With SevenNet-0 (machine-learned potential), we obtain for SbS2F (space group P42/mmc) a heat of formation of -0.20 eV per atom.

Calculations on IrMn (space group P4/mmm) (-2.4% biaxial strain in the (001) plane) with DFT (PBEsol) yield a strain component in the direction normal to (001) of 1.989 %.

With PET-OMat-S (machine-learned potential), we obtain for SnCdAs2 (space group P-4m2) a Debye characteristic temperature from elastic data of 200.1 K. When SnCdAs2 (I-42d) is measured, the Debye temperature is 234.4 K (T -> 0 K).

With EAM (force field), we obtain for TiMo2 (space group I4/mmm) an arithmetic mean of the Voigt and Reuss shear moduli of 96.13 GPa, a Hill-averaged Young's modulus of 248.8 GPa, an elastic stiffness coefficient c11 of 329.6 GPa, an elastic stiffness coefficient c12 of 146.4 GPa, an elastic stiffness coefficient c13 of 144.0 GPa and an elastic stiffness coefficient c33 of 289.4 GPa.